DFT results

With HSE06-D3(BJ)//r2SCAN+rVV10, we obtain for the reaction Ru(tmm)(CO)3 → Ru(tmm)(CO)2* + CO (Ru(tmm)(CO)3 = tricarbonyl(trimethylenemethane)ruthenium) at a full inhibitor layer of methanesulfonic acid (bound by MeSO3H + OH* → CH3SO3* + H2O; 3.4 per nm²) on amorphous SiO2 with 4.1×10¹⁴ OH/cm² (1.45 nm² cell) (remark: not checked against measurements; from a constrained structure, not a true saddle; one patch of a glass that a learned potential made; the constraint may raise the top; the slab has a lower form) a ΔETS (vs. separated reactants) of 2.67 eV, a barrier height measured from the adsorbed state of 3.35 eV and a transition-state energy difference between the inhibited and uninhibited surfaces (inhibited − uninhibited, each at its best site) of 1.73 eV.